Simulation summary

According to MACE-MPA-0 (machine-learned potential), a neutral Sc-on-Ga antisite defect (Sc<sub>Ga</sub>) in ScTi<sub>2</sub>Ga<sub>4</sub> (No. 139) (28-atom host supercell, chemical potentials taken from the elemental phases) has a formation energy of 1.27 eV.

At the DFT-HSE06 level, a neutral missing Al atom (V<sub>Al</sub>) (site 1 of 4) in Al<sub>7</sub>As<sub>4</sub>Sb<sub>3</sub> (No. 44) (28-atom host supercell, chemical potentials taken from the elemental phases) (remark: doubtful: it includes the strain energy of another functional's geometry) shows a formation energy of 4.22 eV.

According to SG4, a neutral Zn-on-Mg antisite defect (Zn<sub>Mg</sub>) in Ca<sub>5</sub>MgZn<sub>2</sub> (No. 69) (32-atom host supercell, chemical potentials taken from the elemental phases) (remark: doubtful: it includes the strain energy of another functional's geometry) has a formation energy of -0.08 eV.

According to DFT-HSE06, a neutral missing Y atom (V<sub>Y</sub>) (12-fold site) in Y<sub>6</sub>GaBi<sub>2</sub> (No. 189) (27-atom host supercell, chemical potentials taken from the elemental phases) (remark: doubtful: it includes the strain energy of another functional's geometry) has a formation energy of 1.60 eV.

At the TM level, a neutral missing Ca atom (V<sub>Ca</sub>) in CaLa<sub>2</sub>Pd<sub>2</sub> (No. 127) (30-atom host supercell, chemical potentials taken from the elemental phases) (remark: doubtful: it includes the strain energy of another functional's geometry) shows a formation energy of 1.45 eV.

According to DFT-r2SCAN, a neutral missing C atom (V<sub>C</sub>) (site 2 of 4) in Hf<sub>7</sub>TiC<sub>8</sub> (No. 123) (32-atom host supercell, chemical potentials taken from the elemental phases) has a formation energy of 1.83 eV.

At the DFT-r2SCAN level, a neutral missing Ir atom (V<sub>Ir</sub>) (next to 11 Ir and 1 Mn) in MnIr<sub>8</sub> (No. 139) (supercell of 27 atoms, under manganese-rich conditions) (remark: doubtful: it includes the strain energy of another functional's geometry) shows a formation energy of 1.83 eV.

At the DFT (LDA) level, neutral O in an interstitial position (O<sub>i</sub>) in Pt<sub>2</sub>Al (No. 139) (supercell of 27 atoms, under aluminum-rich conditions) (remark: doubtful: it includes the strain energy of another functional's geometry) shows a formation energy of -0.60 eV.

According to PET-OMat-S (machine-learned potential), a neutral Sb-on-Au antisite defect (Sb<sub>Au</sub>) in Ni<sub>3</sub>AuSb<sub>8</sub> (No. 148) (48-atom host supercell, chemical potentials taken from the elemental phases) has a formation energy of 0.70 eV.

At the MACE-MPA-0 (machine-learned potential) level, neutral interstitial S (S<sub>i</sub>) in Na<sub>5</sub>InS<sub>4</sub> (No. 11) (40-atom host supercell, chemical potentials taken from the elemental phases) shows a formation energy of 0.59 eV.

At the DFT-HSE06 level, a neutral Cu interstitial in 4H-GeC (P63mc) (32-atom cell, Ge-rich) (remark: doubtful: it includes the strain energy of another functional's geometry) shows a formation energy of 6.21 eV.

According to MACE-MPA-0 (machine-learned potential), a neutral Hf-on-Pd antisite (site 1 of 4) in HfPd9Sn2 (P4/mmm) (24-atom cell, from the pure elements) has a formation energy of 1.85 eV.